First-principles data

Task: estimate the HSE result for potassium zinc oxide (K6ZnO4) (P6_3mc).
Answer: computed smallest direct gap 3.05 eV and bandgap calculated with spin–orbit coupling (SOC) 3.03 eV

Q: What does r²SCAN+rVV10 give for Ac2NI3 (C2/m)?
A: The computed smallest direct gap is 1.82 eV and the bandgap calculated with spin–orbit coupling (SOC) is 1.51 eV.

Q: What does r²SCAN+U give for barium chromium oxide (BaCr10O15) (Cmce)?
A: The computed smallest direct gap is 0.31 eV.

Q: What does HSE give for cesium calcium nickel fluoride (Cs4CaNi3F12) (R-3m)?
A: The computed smallest direct gap is 6.34 eV.